m-HfO2 (010) slab in vacuum (P21/c, 6 cation layers), with 1 H2O taken up on each face per 26 Å² cell; HSE06 on r2SCAN+rVV10 geometries (remark: this method missed its lab check; sensitive to the arrangement of H; the k-mesh can miss a band edge); bulk-referenced ionization potential on the side with the higher vacuum level 7.85 eV; ionisation energy from the bulk band edge (face with the lower vacuum level) 7.54 eV
m-Hf0.5Zr0.5O2 (011) slab in vacuum (P21/c, 12 cation layers), Hf and Zr in alternate planes, bare; r2SCAN+rVV10 (remark: not checked against measurements; the k-mesh can miss a band edge); average ionization potential of the two surfaces 6.29 eV; electron affinity referenced to the mean vacuum level of the two surfaces 2.09 eV; theoretical bandgap energy (counting any surface states) 4.20 eV